Computed values

[RPBE] C_3≡Si• defect near the interface of SiO2 on the polar faces of 4H-SiC, 0.8 Å into the 4H-SiC from interface 1, the Si face, (0001), of 4H-SiC against SiO2, total charge 0, reaction: Si-Cl + H2O → Si-OH + HCl (remark: one path at one site in one model; an end point may not be fully relaxed; not checked against measurements): forward energy barrier = 1.57 eV
[RPBE] O vacancy near the interface of SiO2-on-Si(001) (structure model 2), 1.4 Å into the Si from interface 1, total charge 0, reaction: Si-Si + NH3 → Si-NH2 + H-Si (remark: one path at one site in one model; the bonds that change differ from those named; may include a change elsewhere in the stack; not checked against measurements): forward energy barrier = 1.13 eV, ETS − EFS = 0.74 eV, reaction energy, ΔE = 0.40 eV